DFT results

r2SCAN ΔSCF on r2SCAN+rVV10 geometries predicts that an N atom (in C2H6N; bonded to 2 C, and to Si of the surface) of reacted ZrCp(NMe2)3 (split into C9H17FN2Zr (with F from the slab, on F) and C2H6N (on Si)) on Si(100)-(2×1) with two F atoms per dimer, one at each end (adsorbed at an areal density of 0.85/nm²) (remark: not checked against measurements; other products may be lower) has a core-level N 1s binding-energy shift (relative to N bonded to 2 C and Zr in gaseous ZrCp(NMe2)3, a mean over 3 such atoms) of 1.21 eV, an initial-state part of the N 1s shift (relative to N bonded to 2 C and Zr in gaseous ZrCp(NMe2)3, a mean over 3 such atoms) of 2.45 eV and a final-state (screening) part of the N 1s shift (relative to N bonded to 2 C and Zr in gaseous ZrCp(NMe2)3, a mean over 3 such atoms) of -1.24 eV.
r2SCAN ΔSCF on r2SCAN+rVV10 geometries gives an N atom (in C7H11HfN; bonded to 2 C and Hf, and to Hf of the surface) of the adsorbed product of the step O-H* + O-Hf(C5H5)(NMe2)2* → (O)2Hf(C5H5)(NMe2)* + HNMe2 (earlier: HfCp(NMe2)3 binds at O-H and loses NMe2 as HNMe2) on surface-hydroxylated m-HfO₂(001) (7.6 OH_br/nm²) (adsorbed at an areal density of 0.95/nm²) (remark: not checked against measurements; the product may have lower forms) a core-level N 1s binding-energy shift (relative to N bonded to 2 C and Hf in gaseous HfCp(NMe2)3, a mean over 3 such atoms) of 0.09 eV, an initial-state part of the N 1s shift (relative to N bonded to 2 C and Hf in gaseous HfCp(NMe2)3, a mean over 3 such atoms) of 1.02 eV and a final-state (screening) part of the N 1s shift (relative to N bonded to 2 C and Hf in gaseous HfCp(NMe2)3, a mean over 3 such atoms) of -0.93 eV.
r2SCAN ΔSCF on r2SCAN+rVV10 geometries gives an N atom (in C10H31N5Ta; bonded to H, 2 C and Ta; donating an H bond to O) of reacted Ta(NMe2)5 (turned into C10H31N5Ta (with H from the slab, on O)) on a-Al₂O₃ with OH coverage of 7.2 nm⁻² (adsorbed at an areal density of 0.45/nm²) (remark: not checked against measurements; one small patch, and a learned potential made the glass; the surface is metastable, as it has a lower form; other products may be lower) a core-level N 1s binding-energy shift (relative to N bonded to 2 C and Ta in gaseous Ta(NMe2)5, a mean over 5 such atoms) of 1.64 eV, an initial-state part of the N 1s shift (relative to N bonded to 2 C and Ta in gaseous Ta(NMe2)5, a mean over 5 such atoms) of 1.77 eV and a final-state (screening) part of the N 1s shift (relative to N bonded to 2 C and Ta in gaseous Ta(NMe2)5, a mean over 5 such atoms) of -0.13 eV.
r2SCAN ΔSCF on r2SCAN+rVV10 geometries predicts that an N atom (in H7N3Ta; bonded to 2 H and Ta; one of 2 alike) of the adsorbed product of the step N-H* + N-Ta(NH2)4* → (N)2Ta(NH2)3* + NH3 (earlier: TaCl5 binds at N-H and loses Cl as HCl, then NH3 replaces the grafted group's Cl with NH2, releasing HCl (four times)) on AlN(101̄0) fully covered with Al-NH₂ and N-H groups (one NH₂ per top Al, one H per top N) (adsorbed at an areal density of 1.08/nm²) (remark: not checked against measurements; one NH2 had gained or lost an atom beforehand, which the equation doesn't show; the product may have lower forms) has a core-level N 1s binding-energy shift (relative to N bonded to 3 H in gaseous NH3) of -3.15 eV, an initial-state part of the N 1s shift (relative to N bonded to 3 H in gaseous NH3) of -0.52 eV and a final-state (screening) part of the N 1s shift (relative to N bonded to 3 H in gaseous NH3) of -2.63 eV.